Calculated properties

formula, space group, method, volume [Å³ per atom]
Mo2P3, #12, PET-OMat-S (machine-learned potential), 16
CaMgGe, #129, r²SCAN, 24